{"compound": "tetragonal MnEuNH2", "space_group": "No. 123", "method": "r²SCAN", "Im ε_inter at ħω = 3 eV": 8.5, "Im ε_inter at ħω = 5 eV": 3.7}
{"compound": "C12H12Br6N6Re", "space_group": "P-1", "method": "r2SCAN+rVV10 shifted to the HSE06 gap", "direct optical absorption onset E_onset at 1 μm⁻¹ [eV]": 3.12, "theoretical absorption onset energy minus bandgap [eV]": 0.14, "direct optical absorption onset E_onset at 10 μm⁻¹ [eV]": 3.94, "α at 589 nm (direct transitions only) [per μm]": 0.00, "ideal solar cell efficiency for a 0.5 μm thick absorber with direct absorption only [%]": 2.2}
{"compound": "CaTa2O6", "space_group": "Pm-3", "method": "r2SCAN shifted to the HSE06 gap", "long-wavelength limit of the optical refractive index n∞": 2.10, "ε_inf": 4.43, "refractive index at 589 nm": 2.17, "V-number": 24, "direct optical absorption onset E_onset at 1 μm⁻¹ [eV]": 4.17, "theoretical absorption onset energy minus bandgap [eV]": 0.18}
{"compound": "monoclinic Ga2Zn2Au3", "space_group": "No. 12", "method": "r²SCAN", "theoretical bandgap energy [eV]": 0.00}